Calculated properties

Calculations on the aqueous conversion of [Zr(C6H5O7)(OH)(H2O)4] (square antiprismatic, singlet, ligand bound by 1 alcohol O and 2 carboxyl O, protonated at carboxyl O) to [Zr(C6H5O7)(OH)(H2O)3] (capped octahedral, singlet, ligand bound by 1 alcohol O and 2 carboxyl O, protonated at carboxyl O) (balanced by liquid water; ligand, in any protonation state: citrate) with PBE0-D3(BJ)/SMD//B3LYP-D4 with no outer waters (remark: not checked against measurements) yield a standard Gibbs energy change at 25 °C of -13.9 kJ/mol. With LC-ωPBE-D3(BJ)/SMD//B3LYP-D4 with no outer waters, we obtain for the aqueous conversion of [Fe(HP2O7)(OH)(H2O)3]⁻ (octahedral, sextet, ligand bound by 2 phosphoryl O, protonated at phosphoryl O) to [Fe(H2P2O7)(OH)2(H2O)2]⁻ (octahedral, sextet, ligand bound by 2 phosphoryl O, protonated at phosphoryl O ×2) (balanced by liquid water; ligand, in any protonation state: pyrophosphate) (remark: not checked against measurements) a standard Gibbs energy change at 25 °C of 5.6 kJ/mol. Calculations on the aqueous conversion of [Cu(C4H4O6)(H2O)3] (octahedral, doublet, ligand bound by 1 alcohol OH and 2 carboxyl O, protonated at alcohol O and coordinated alcohol O) to [Cu(C4H4O6)(H2O)2] (square pyramidal, doublet, ligand bound by 1 alcohol OH and 2 carboxyl O, protonated at alcohol O and coordinated alcohol O) (balanced by liquid water; ligand, in any protonation state: L-tartrate) with ωB97M-V/SMD//B3LYP-D4 with no outer waters (remark: not checked against measurements) yield a standard Gibbs energy change at 25 °C of 4.5 kJ/mol. Calculations on the aqueous conversion of [Ce(HPO4)(H2O)8]⁺ (tricapped trigonal prismatic, doublet, ligand bound by 1 phosphoryl O, protonated at phosphoryl O) to [Ce(HPO4)(H2O)6]⁺ (capped trigonal prismatic, doublet, ligand bound by 1 phosphoryl O, protonated at phosphoryl O) (balanced by liquid water; ligand, in any protonation state: phosphate) with ωB97M-V/SMD//B3LYP-D4 with no outer waters (remark: not checked against measurements) yield a standard Gibbs energy change at 25 °C of 11.0 kJ/mol. Calculations on the aqueous conversion of [MnF(OH)(H2O)4] (octahedral, sextet) to [MnF(OH)(H2O)3] (trigonal bipyramidal, sextet) (balanced by liquid water) with ωB97M-V/SMD//B3LYP-D4 with 12 explicit outer waters and a learned potential's vibrations (remark: not checked against measurements; unsure by about 10 kJ/mol) yield a standard Gibbs energy change at 25 °C of 17.0 kJ/mol. Calculations on the aqueous conversion of [WO2(C2H3O2)2(OH)2]²⁻ (distorted octahedral, singlet, ligand bound by 2 carboxyl O) to [WO3(C2H3O2)2]²⁻ (octahedral, singlet, ligand bound by 3 carboxyl O) (balanced by liquid water; ligand, in any protonation state: acetate) with PBE0-D3(BJ)/SMD//B3LYP-D4 with no outer waters (remark: not checked against measurements) yield a standard Gibbs energy change at 25 °C of 2.6 kJ/mol. With ωB97M-V/SMD//B3LYP-D4 with 12 explicit outer waters and a learned potential's vibrations, we obtain for the aqueous conversion of [YF4(H2O)3]⁻ (capped trigonal prismatic, singlet) to [YF4(H2O)2]⁻ (octahedral, singlet) (balanced by liquid water) (remark: not checked against measurements; unsure by about 10 kJ/mol) a standard Gibbs energy change at 25 °C of 20.0 kJ/mol. Calculations on the aqueous conversion of [Ga(C6H4O2)(H2O)4]⁺ (octahedral, singlet, ligand bound by 2 phenolic O) to [Ga(C6H5O2)(OH)(H2O)4]⁺ (octahedral, singlet, ligand bound by 1 phenolic O, protonated at phenolic O) (balanced by liquid water; ligand, in any protonation state: catecholate) with LC-ωPBE-D3(BJ)/SMD//B3LYP-D4 with no outer waters (remark: not checked against measurements) yield a standard Gibbs energy change at 25 °C of 34.8 kJ/mol. With ωB97M-V/SMD//B3LYP-D4 with 12 explicit outer waters and a learned potential's vibrations, we obtain for the aqueous conversion of [TiOCl2(OH)2(H2O)]²⁻ (octahedral, singlet) to [TiOCl2(OH)2]²⁻ (trigonal bipyramidal, singlet) (balanced by liquid water) (remark: not checked against measurements; unsure by about 10 kJ/mol; a species often fell apart among outer waters) a standard Gibbs energy change at 25 °C of 8.0 kJ/mol. With ωB97M-V/SMD//B3LYP-D4 with no outer waters, we obtain for the aqueous conversion of [Cd(C2H4NO2)(H2O)4]⁺ (octahedral, singlet, ligand bound by 1 amine N and 1 carboxyl O) to [Cd(C2H4NO2)(H2O)3]⁺ (trigonal bipyramidal, singlet, ligand bound by 1 amine N and 1 carboxyl O) (balanced by liquid water; ligand, in any protonation state: glycinate) (remark: not checked against measurements) a standard Gibbs energy change at 25 °C of 6.7 kJ/mol. Calculations on the aqueous conversion of [Ru(OH)3(H2O)3]⁺ (octahedral, triplet) to [Ru(OH)3(H2O)2]⁺ (trigonal bipyramidal, singlet) (balanced by liquid water) with ωB97M-V/SMD//B3LYP-D4 with no outer waters (remark: not checked against measurements) yield a standard Gibbs energy change at 25 °C of -13.7 kJ/mol. Calculations on the aqueous conversion of [Ru(P2O7)(H2O)4]⁻ (octahedral, doublet, ligand bound by 2 phosphoryl O) to [Ru(H2P2O7)(OH)2(H2O)2]⁻ (octahedral, doublet, ligand bound by 2 phosphoryl O, protonated at phosphoryl O ×2) (balanced by liquid water; ligand, in any protonation state: pyrophosphate) with PBE0-D3(BJ)/SMD//B3LYP-D4 with no outer waters (remark: not checked against measurements) yield a standard Gibbs energy change at 25 °C of 0.1 kJ/mol. Calculations on the aqueous conversion of [Ti(C2H5NO2)(OH)3(H2O)2]⁺ (distorted octahedral, singlet, ligand bound by 1 carboxyl O, protonated at amine N) to [Ti(C2H4NO2)(OH)2(H2O)2]⁺ (octahedral, singlet, ligand bound by 1 amine N and 1 carboxyl O) (balanced by liquid water; ligand, in any protonation state: glycinate) with LC-ωPBE-D3(BJ)/SMD//B3LYP-D4 with no outer waters (remark: not checked against measurements) yield a standard Gibbs energy change at 25 °C of 0.3 kJ/mol. Calculations on the aqueous conversion of [Ge(H3SiO4)(OH)3] (tetrahedral, singlet, ligand bound by 1 O, protonated at O ×3) to [Ge(H3SiO4)(OH)3(H2O)] (trigonal bipyramidal, singlet, ligand bound by 1 O, protonated at O ×3) (balanced by liquid water; ligand, in any protonation state: silicate) with LC-ωPBE-D3(BJ)/SMD//B3LYP-D4 with no outer waters (remark: not checked against measurements) yield a standard Gibbs energy change at 25 °C of 25.9 kJ/mol. Calculations on the aqueous conversion of [Ca(OH)(H2O)6]⁺ (capped trigonal prismatic, singlet) to [Ca(OH)(H2O)4]⁺ (trigonal bipyramidal, singlet) (balanced by liquid water) with ωB97M-V/SMD//B3LYP-D4 with no outer waters (remark: not checked against measurements) yield a standard Gibbs energy change at 25 °C of 13.5 kJ/mol. Calculations on the aqueous conversion of [CeCl(H2O)7]²⁺ (dodecahedral, doublet) to [CeCl(H2O)8]²⁺ (capped square antiprismatic, doublet) (balanced by liquid water) with ωB97M-V/SMD//B3LYP-D4 with no outer waters (remark: not checked against measurements) yield a standard Gibbs energy change at 25 °C of -3.2 kJ/mol. Calculations on the aqueous conversion of [SrF(OH)(H2O)6] (distorted dodecahedral, singlet) to [SrF(OH)(H2O)4] (trigonal prismatic, singlet) (balanced by liquid water) with r2SCAN-D4/SMD//B3LYP-D4 with no outer waters (remark: not checked against measurements) yield a standard Gibbs energy change at 25 °C of 13.8 kJ/mol. With r2SCAN-D4/SMD//B3LYP-D4 with no outer waters, we obtain for the aqueous conversion of [Pb(OH)2(H2O)2] (distorted seesaw, singlet) to [Pb(OH)2] (bent, singlet) (balanced by liquid water) (remark: not checked against measurements) a standard Gibbs energy change at 25 °C of -0.1 kJ/mol. With PBE0-D3(BJ)/SMD//B3LYP-D4 with no outer waters, we obtain for the aqueous conversion of [Fe(OH)2(H2O)3] (distorted trigonal bipyramidal, quintet) to [Fe(OH)2(H2O)] (trigonal planar, quintet) (balanced by liquid water) (remark: not checked against measurements) a standard Gibbs energy change at 25 °C of 8.6 kJ/mol. Calculations on the aqueous conversion of [Ce(C2H3O2)(H2O)7]²⁺ (tricapped trigonal prismatic, doublet, ligand bound by 2 carboxyl O) to [Ce(C2H3O2)(H2O)7]²⁺ (dodecahedral, doublet, ligand bound by 1 carboxyl O) (ligand, in any protonation state: acetate) with r2SCAN-D4/SMD//B3LYP-D4 with no outer waters (remark: not checked against measurements; Ce's f orbital was held fixed, which can move it by several kJ/mol) yield a standard Gibbs energy change at 25 °C of 1.2 kJ/mol. Calculations on the aqueous conversion of [NiF2(OH)(H2O)3]⁻ (distorted octahedral, triplet) to [NiF2(OH)(H2O)2]⁻ (square pyramidal, triplet) (balanced by liquid water) with LC-ωPBE-D3(BJ)/SMD//B3LYP-D4 with no outer waters (remark: not checked against measurements) yield a standard Gibbs energy change at 25 °C of -4.0 kJ/mol. With r2SCAN-D4/SMD//B3LYP-D4 with no outer waters, we obtain for the aqueous conversion of [NiCl2(OH)(H2O)3]⁻ (octahedral, triplet) to [NiCl2(OH)(H2O)2]⁻ (square pyramidal, triplet) (balanced by liquid water) (remark: not checked against measurements) a standard Gibbs energy change at 25 °C of 6.7 kJ/mol. Calculations on the aqueous conversion of [In(C3H6NO3)(H2O)4]²⁺ (octahedral, singlet, ligand bound by 1 amine N and 1 carboxyl O, protonated at alcohol O) to [In(C3H7NO3)(OH)(H2O)4]²⁺ (octahedral, singlet, ligand bound by 1 carboxyl O, protonated at alcohol O and amine N) (balanced by liquid water; ligand, in any protonation state: L-serinate) with ωB97M-V/SMD//B3LYP-D4 with 12 explicit outer waters and a learned potential's vibrations (remark: not checked against measurements; unsure by about 10 kJ/mol) yield a standard Gibbs energy change at 25 °C of 29.0 kJ/mol. Calculations on the aqueous conversion of [CoF2(OH)(H2O)3] (octahedral, singlet) to [CoF2(OH)(H2O)3] (octahedral, quintet) with LC-ωPBE-D3(BJ)/SMD//B3LYP-D4 with no outer waters (remark: not checked against measurements; a closed shell was kept, though an open one is lower) yield a standard Gibbs energy change at 25 °C of -10.8 kJ/mol. With PBE0-D3(BJ)/SMD//B3LYP-D4 with no outer waters, we obtain for the aqueous conversion of [WO3F(OH)]²⁻ (distorted trigonal bipyramidal, singlet) to [WO2F(OH)3]²⁻ (octahedral, singlet) (balanced by liquid water) (remark: not checked against measurements) a standard Gibbs energy change at 25 °C of 21.6 kJ/mol. Calculations on the aqueous conversion of [Hf(NH3)(OH)2(H2O)5]²⁺ (dodecahedral, singlet) to [Hf(NH3)(OH)2(H2O)4]²⁺ (pentagonal bipyramidal, singlet) (balanced by liquid water) with LC-ωPBE-D3(BJ)/SMD//B3LYP-D4 with no outer waters (remark: not checked against measurements) yield a standard Gibbs energy change at 25 °C of -20.8 kJ/mol. With PBE0-D3(BJ)/SMD//B3LYP-D4 with no outer waters, we obtain for the aqueous conversion of [B(C6H6O7)(OH)(H2O)] (tetrahedral, singlet, ligand bound by 1 alcohol O and 1 carboxyl O, protonated at carboxyl O ×2) to [B(C6H6O7)(OH)] (trigonal planar, singlet, ligand bound by 1 alcohol O and 1 carboxyl O, protonated at carboxyl O ×2) (balanced by liquid water; ligand, in any protonation state: citrate) (remark: not checked against measurements) a standard Gibbs energy change at 25 °C of -6.3 kJ/mol. Calculations on the aqueous conversion of [Cu(OH)(H2O)5]⁺ (octahedral, doublet) to [Cu(OH)(H2O)4]⁺ (square pyramidal, doublet) (balanced by liquid water) with LC-ωPBE-D3(BJ)/SMD//B3LYP-D4 with no outer waters (remark: not checked against measurements) yield a standard Gibbs energy change at 25 °C of -4.8 kJ/mol. Calculations on the aqueous conversion of [Sb(C4H3O6)(OH)]⁻ (distorted trigonal pyramidal, singlet, ligand bound by 1 alcohol O and 1 carboxyl O, protonated at alcohol O) to [Sb(C4H2O6)(H2O)]⁻ (seesaw, singlet, ligand bound by 2 alcohol O and 1 carboxyl O) (balanced by liquid water; ligand, in any protonation state: L-tartrate) with PBE0-D3(BJ)/SMD//B3LYP-D4 with no outer waters (remark: not checked against measurements) yield a standard Gibbs energy change at 25 °C of 6.9 kJ/mol. Calculations on the aqueous conversion of C5H8O2 (singlet, protonated at C) to C5H8O2 (singlet, closed by a hydrogen bond from an acidic OH to another of its oxygens, protonated at carbonyl O) (ligand, in any protonation state: acetylacetonate) with LC-ωPBE-D3(BJ)/SMD//B3LYP-D4 with no outer waters (remark: not checked against measurements) yield a standard Gibbs energy change at 25 °C of 9.0 kJ/mol. With LC-ωPBE-D3(BJ)/SMD//B3LYP-D4 with no outer waters, we obtain for the aqueous conversion of [Zn(NO2)(H2O)4]⁺ (distorted octahedral, singlet, ligand bound by 2 O) to [Zn(NO2)(H2O)5]⁺ (octahedral, singlet, ligand bound by 1 N) (balanced by liquid water; ligand, in any protonation state: nitrite) (remark: not checked against measurements) a standard Gibbs energy change at 25 °C of 16.2 kJ/mol. With ωB97M-V/SMD//B3LYP-D4 with 12 explicit outer waters and a learned potential's vibrations, we obtain for the aqueous conversion of [Ga(C2H5O7P2)(OH)(H2O)2]⁻ (trigonal bipyramidal, singlet, ligand bound by 2 phosphoryl O, protonated at alcohol O and phosphoryl O) to [Ga(C2H6O7P2)(OH)2(H2O)]⁻ (trigonal bipyramidal, singlet, ligand bound by 2 phosphoryl O, protonated at alcohol O and phosphoryl O ×2) (balanced by liquid water; ligand, in any protonation state: 1-hydroxyethane-1,1-diphosphonate) (remark: not checked against measurements; unsure by about 10 kJ/mol) a standard Gibbs energy change at 25 °C of 3.0 kJ/mol.